According to PBEsol, a (10-10)-oriented surface of Ta2NiAl3 in P63/mmc, no. 194 (8.8 Å film) has a surface energy of 2.40 J/m2.

According to r2SCAN, the (010) surface of MgHg2SSe2 in Cmc21 (7.3 Å film) has a surface energy of 0.29 J/m2.